{"compound": "monoclinic KCr3O8", "space_group": "No. 12", "method": "HSE06 hybrid DFT", "largest atomic moment [μB]": 2.37, "magnetisation [T]": 0.00, "lead of parallel spins over the best other order [meV per magnetic atom]": -7}
{"compound": "hexagonal Mg2InN", "space_group": "No. 194", "system": "neutral vacancy on the nitrogen sublattice (V_{N}), in the nitrogen-rich limit", "method": "r2SCAN meta-GGA", "defect formation energy [eV]": 2.33}
{"compound": "monoclinic Ca2Hf3O8", "space_group": "No. 12", "system": "(100) surface", "method": "r2SCAN meta-GGA", "surface energy [J/m2]": 0.83}
{"compound": "NaSbSe2", "space_group": "R-3m", "observed": "NaSbSe2 (Fm-3m): band gap 1.3 eV (298 K, approximate)", "method": "DD-r²SCANH with spin-orbit coupling", "calculated band gap [eV]": 1.20}
{"compound": "tetragonal InGaAs2", "space_group": "No. 122", "method": "r²SCAN+rVV10", "net moment [μB/atom]": 0.00}
{"compound": "rhombohedral TcGa31Sb8As24", "space_group": "No. 160", "method": "r²SCANh", "energy of formation [eV/atom]": -0.37}
{"compound": "tetragonal Ti2C", "space_group": "No. 136", "method": "r2SCAN meta-GGA", "net moment [μB/atom]": 0.00}
{"compound": "monoclinic Sm2C2Te", "space_group": "No. 15", "system": "(101) surface", "method": "r2SCAN meta-GGA", "surface energy [J/m2]": 0.60}